Simulation summary

Calculations on the Ag1 Cu2 Hf3(331) surface (space group Fd-3m) with r2SCAN yield a surface energy of 1.79 J/m². Calculations on the B1 Ge6 In8 O28 P1(11-1) surface (space group Cm) with r2SCAN yield a surface energy of 1.20 J/m².